Simulation summary

DFT (r2SCAN) predicts that Pd₃Sb in Pmmn has a formation energy per atom of -0.39 eV per atom.